monoclinic Ba6P2Br3Cl in #12 was studied in r2SCAN+rVV10, where its imaginary dielectric function ε_2 (interband only) at 3 eV equals 2.6 and its imaginary dielectric function ε_2 (interband only) at 5 eV equals 2.9. monoclinic Ca2Rh2B in #15 was studied in r2SCAN, where its imaginary dielectric function ε_2 (interband only) at 3 eV equals 9.5 and its imaginary dielectric function ε_2 (interband only) at 5 eV equals 5.4.